DFT results

crystal; case; method; remark; quadrupole coupling C_Q of ¹¹⁵In [MHz]; field-gradient asymmetry η
InGaZnO4 in a low-density amorphous state at 5.24 g/cm³; In atom (bonded to 5 O at 2.07 to 2.22 Å), non-defective cell, melt-quench realization 8; DFT-r2SCAN; "such values missed their lab check, which had only other elements; a learned potential made the glass"; 250; 0.59